Simulation summary

compound  space group  system  functional  mean atomic volume [Å3/atom]
Sr3Al2Ge2  Immm, no. 71  -0.75% isotropic strain within the (100) plane  DFT-PBEsol  27.2
Ti6Ge2Si  P-62m  -  DFT-PBEsol  15.7
ZrWTi3C5  R3m  -  DFT-PBEsol  10.5
In4AlP3As2  I-4m2, no. 119  -  DFT-r2SCAN  25.6